Simulation summary

Calculations on the (001) facet of CsMgCl$_3$·6H$_2$O [C2/c] (terminated by a half-occupied layer of CsCl$_2$, with H beneath, from the bulk band edges) with HSE06 yield an ionisation energy of 7.54 eV.

With HSE06, we obtain for the ($\bar{1}$13) facet of C$_{26}$H$_{22}$Bi$_2$Br$_6$S$_4$ [P$\bar{1}$] (terminated by Br (out of H$_4$Br), with H, H$_2$S, 4 H (out of H$_4$Br) and 2 C beneath, from the bulk band edges) an ionisation energy of 6.14 eV.